trigonal Sr3EuN2I2 in P3m1, #156 / r²SCAN+rVV10 / electrons per atom (filled shells, I 5p) 5.6 / band centre from the valence band top (filled shells, I 5p) -5.05 eV